{"compound": "Ni2AgIn", "space_group": "P-3m1", "system": "Mg substituting for In (6-fold site), 1 in 9", "method": "r2SCAN", "substitution energy [eV]": 0.42}
{"compound": "BSF", "space_group": "P21/m", "system": "Br substituting for S, 1 in 16", "method": "rVV10", "remark": "doubtful", "substitution energy [eV]": 2.00}
{"compound": "palladium germanide (Pd25Ge9)", "space_group": "P-3, trigonal", "system": "Au_Pd defect (next to 3 Ge and 9 Pd), on 1 of 25 sublattice sites", "method": "HSE06", "remark": "doubtful: it includes the strain energy of another functional's geometry", "substitution energy [eV]": 0.78}
{"compound": "Ba4Au2AsP", "space_group": "P2/m", "system": "Te substituting for P, 1 in 4", "method": "PET-OMat-S (machine-learned potential)", "substitution energy [eV]": -1.41}
{"compound": "YRu4Sn6", "space_group": "I-42m", "system": "Bi substituting for Sn (site 1 of 2), 1 in 18", "method": "PBEsol", "substitution energy [eV]": 0.38}
{"compound": "cadmium diphosphide", "space_group": "Pna21, orthorhombic", "system": "Li_Cd defect, on 1 of 8 sublattice sites", "method": "r2SCAN+rVV10", "substitution energy [eV]": 0.20}
{"compound": "Sn4NbS6Se4", "space_group": "P3m1, trigonal", "system": "P_Se defect (site 3 of 4), on 1 of 12 sublattice sites", "method": "r2SCAN+D3(BJ)", "substitution energy [eV]": 1.96}
{"compound": "Cu2Sb-type manganese aluminum germanide", "system": "Sb_Al defect, on 1 of 8 sublattice sites", "method": "PET-OMat-S (machine-learned potential)", "substitution energy [eV]": 1.46}
{"compound": "CdHg3Se4", "space_group": "Pmn21", "system": "Te substituting for Se (site 1 of 3), 1 in 16", "method": "MACE-MPA-0 (machine-learned potential)", "substitution energy [eV]": 0.17}
{"compound": "eulytine (bismuth orthosilicate)", "system": "B_Si defect, on 1 of 6 sublattice sites", "method": "HSE06", "substitution energy [eV]": 4.71}
{"compound": "zirconium niobium ruthenium carbide (ZrNbRuC)", "space_group": "P-6m2, hexagonal", "system": "Ta_Nb defect, on 1 of 8 sublattice sites", "method": "PET-OMAD-S (machine-learned potential)", "substitution energy [eV]": -0.19}
{"compound": "InGa3Se3S", "space_group": "R3m", "system": "Al substituting for Ga (next to 1 Ga and 3 S), 1 in 12", "method": "r2SCAN+D3(BJ)", "substitution energy [eV]": -0.53}
{"compound": "HgNaPO4", "space_group": "Cmcm, orthorhombic", "system": "Ge_P defect, on 1 of 4 sublattice sites", "method": "PET-OMat-S (machine-learned potential)", "substitution energy [eV]": 4.72}
{"compound": "Sc2VRh5B2", "space_group": "P4/mbm", "system": "Zr substituting for V, 1 in 4", "method": "HSE06", "remark": "doubtful: the cell isn't fully relaxed", "substitution energy [eV]": -0.61}
{"compound": "potassium calcium magnesium arsenide (K2CaMgAs2)", "space_group": "P-4m2, tetragonal", "system": "Sn_As defect, on 1 of 8 sublattice sites", "method": "r2SCAN", "substitution energy [eV]": 2.21}
{"compound": "InAsS4", "space_group": "I-4, tetragonal", "system": "Ga_In defect, on 1 of 5 sublattice sites", "method": "SevenNet-l3i5 (machine-learned potential)", "substitution energy [eV]": -0.28}